DFT results

r²SCAN+rVV10 predicts that a surface Cu atom (bonded to 9 Cu, and to Cl of the adsorbate; 0.1 Å above the adsorbate-free surface's top heavy atom; one of 6 alike) beside the adsorbed product of the step SiH2Cl* → SiH2* + Cl* (earlier: SiH2Cl2 dissociates at its bond to Cl) on bare Cu(111) surface (surface coverage 1.14 nm⁻²) (remark: the product may have lower forms) has a smallest bonded Cu–Cu distance of 2.47 Å, a longest Cu–Cu bond length of 2.58 Å and a surface–adsorbate Cu–Cl bond length of 2.39 Å.